Calculated properties

NaLiMgCl4 [Imma], (211) surface | r2SCAN meta-GGA | specific surface energy: 0.2 J m⁻²
Ta$_{4}$MoC$_{4}$ [I4/m, No. 87], (310) surface | r2SCAN meta-GGA | specific surface energy: 2.1 J m⁻²
Ti$_{5}$Si$_{3}$N [P6$_{3}$/mcm, No. 193], (10-10) surface | r2SCAN meta-GGA | specific surface energy: 2.3 J m⁻²
Pd$_{3}$Te$_{4}$ [C2/m, No. 12], (20-1) surface | r2SCAN+rVV10 | specific surface energy: 0.4 J m⁻²
Ru$_{3}$Os [P6$_{3}$/mmc, No. 194], (0001) surface | r2SCAN meta-GGA | specific surface energy: 2.9 J m⁻²
Cu2GaAlTe4 [I-4], (102) surface | r2SCAN+rVV10 | specific surface energy: 0.6 J m⁻²
NdCoAl4 [Pmma], (012) surface, no spin | r2SCAN meta-GGA | specific surface energy: 1.5 J m⁻²
Ni$_{4}$V$_{2}$O$_{9}$ [P-3c1, No. 165], (0001) surface | r2SCAN+U | specific surface energy: 1.1 J m⁻²
(331) Heusler TbCu2In surface | DFT (PBEsol) | specific surface energy: 1.5 J m⁻²
Sc$_{2}$PdIn$_{8}$ [P4/mmm, No. 123], (113) surface | r2SCAN meta-GGA | specific surface energy: 0.6 J m⁻²
Zn2TeSe [R3m], (01-18) surface | r2SCAN+rVV10 | specific surface energy: 0.5 J m⁻²
Co4Zn [I4/m], (211) surface | r2SCAN meta-GGA | specific surface energy: 2.2 J m⁻²
Zr2CuSi4 [Cmcm], (111) surface | r2SCAN+rVV10 | specific surface energy: 2.1 J m⁻²
CsAg$_{3}$Te$_{2}$ [C2/m, No. 12], (110) surface | r2SCAN+rVV10 | specific surface energy: 0.4 J m⁻²
ordered CuBSe$_{1.5}$S$_{0.5}$ [C2, No. 5], (11-1) surface | r2SCAN meta-GGA | specific surface energy: 0.3 J m⁻²
CaBeSe$_{2}$ [I-42d, No. 122], (110) surface | r2SCAN meta-GGA | specific surface energy: 0.3 J m⁻²
HfZr$_{2}$Co$_{9}$ [R-3m, No. 166], (11-20) surface | r2SCAN meta-GGA | specific surface energy: 2.3 J m⁻²
chalcopyrite BeGeN$_{2}$, (111) surface | r2SCAN meta-GGA (remark: may be polar) | specific surface energy: 2.9 J m⁻²
Mn5Co6Ga [P-3m1], (10-12) surface | r2SCAN meta-GGA | specific surface energy: 2.2 J m⁻²
ReRu$_{3}$ [P6$_{3}$/mmc, No. 194], (30-31) surface | r2SCAN meta-GGA | specific surface energy: 3.3 J m⁻²
Sr$_{2}$AlSbO$_{6}$ [I4/m, No. 87], (100) surface | r2SCAN+rVV10 | specific surface energy: 1.9 J m⁻²
Y$_{4}$PtAl [F-43m, No. 216], (221) surface | r2SCAN meta-GGA | specific surface energy: 1.3 J m⁻²
ordered Ba$_{0.5}$Sr$_{0.5}$TiO$_{3}$ [P4/mmm, No. 123], (001) surface | r2SCAN meta-GGA | specific surface energy: 1.1 J m⁻²
ScZr3N4 [Cmmm], (021) surface | r2SCAN meta-GGA | specific surface energy: 1.6 J m⁻²
Y5NiS4 [C2/m], (31-2) surface, no spin | r2SCAN meta-GGA | specific surface energy: 0.8 J m⁻²
NbVB$_{3}$ [Cmcm, No. 63], (111) surface | r2SCAN meta-GGA | specific surface energy: 2.7 J m⁻²
Ra$_{2}$CuO$_{2}$Cl [R-3m, No. 166], (10-17) surface | r2SCAN+U+rVV10 | specific surface energy: 0.5 J m⁻²
LaGaTe2 [Cmcm], (101) surface | r2SCAN+rVV10 | specific surface energy: 0.6 J m⁻²
(NO$_{2}$)PtF$_{6}$ [Cmmm, No. 65], (010) surface | r2SCAN+rVV10 | specific surface energy: 0.2 J m⁻²
Au$_{4}$Pb$_{3}$ [Cmcm, No. 63], (011) surface | r2SCAN meta-GGA | specific surface energy: 0.5 J m⁻²
Cs$_{2}$SiS$_{3}$ [C2/m, No. 12], (110) surface | r2SCAN+rVV10 (remark: perhaps lowered by a distortion) | specific surface energy: 0.3 J m⁻²
YBe$_{2}$B$_{4}$O$_{8}$(BO$_{3}$) [Pna2$_{1}$, No. 33], (301) surface | r2SCAN meta-GGA (remark: may be polar) | specific surface energy: 1.5 J m⁻²